Calculated properties

PBEsol on rescaled r2SCAN geometries run on iridium (Fm-3m), cleavage along a (111) plane doped with Cd at Ir sites, Γ_Cd = 3.91 nm⁻² (1 per 4 primitive 2D cells), cell charge q = 0, cleaved between atomic planes spaced by 2.22 Å (remark: the same calculation in r2SCAN missed its lab check) finished: change in relaxed cleavage energy per cadmium atom (energy of segregation from the crystal to the cleaved surface, negative means embrittlement) = -1.50 eV, relative change in relaxed work of separation with respect to the pure crystal = -17.8 %